Formula  Space group  System  Functional  Remark  Result
SnSiO4  P2, no. 3  -  DFT-PBEsol  without LO-TO splitting  ω_max(Γ) 1045 cm^-1
wurtzite BP  P63mc  -  DFT-PBE  -  lowest zone-center optical phonon frequency (negative if imaginary) 215.7 cm^-1
Al3In  I4/mmm, no. 139  -2% biaxial strain in the (001) plane  DFT (LDA)  doubtful  mean Fermi velocity ⟨vF⟩ 15.06 10⁵ m/s
TiMoTe4  -  two-dimensional structure  DFT-PBE  -  computed band gap Eg 0.00 eV